Simulation summary

WC predicts that Ti3Ag5 (No. 38) has an average DOS within approximately ±0.4 eV of the Fermi level of 0.938 states/eV per atom, a spin polarization around the Fermi energy of 8.05 %, a maximum local spin moment of 1.143 μ_B and an enthalpy of mixing ΔH_mix with respect to pure P63/mmc titanium and P63/mmc silver of 71.47 meV atom⁻¹.